crystal, symmetry, system, method, remark, volumetric strain [%]
C24H20O4, P2_1/c, at a pressure of 2 GPa, r2SCAN+D3(BJ), doubtful: two programs disagree under rVV10, -10.45